Calculations on monoclinic Nb<sub>2</sub>S<sub>5</sub> in C2/c, monoclinic with PET-OMAD-S (machine-learned potential) yield an elastic Debye temperature θ<sub>D</sub> of 300.5 K. With HSE06, we obtain for triclinic Hg<sub>2</sub>In<sub>3</sub>Li<sub>3</sub>S<sub>7</sub>Se in P1, triclinic an elastic Debye temperature θ<sub>D</sub> of 226.4 K. Calculations on orthorhombic ClKORb<sub>2</sub> in Cmcm, orthorhombic with PBEsol yield an elastic Debye temperature θ<sub>D</sub> of 186.9 K. Calculations on Nb8V2Mo in C2/m with PBEsol yield an elastic Debye temperature θ<sub>D</sub> of 286.6 K.